First-principles data

We ran DFT (PBEsol) on In2Ga3BP6 in #25 (remark: doubtful: the gap is so narrow that the bands may be inverted) and found that its electron effective mass m* is 0.27 m_e. When Cs2NaLiMn2Te4 in C222 is calculated with r2SCAN meta-GGA (remark: not the ground state; doubtful), the electron effective mass m* is 1.23 m_e. We ran r²SCAN+SOC on HfW2NbSi4 in #6 and found that its atomic volume is 15.1 Å³ per atom. We ran DFT (PBEsol) on K4Na4SOSe2 in I4mm (remark: doubtful: the cell and its end members may not have kept one structure) and found that its ΔH_mix relative to K2Na2SSe (P4mm) and K2Na2OSe (P4mm) is -0.201 meV atom⁻¹.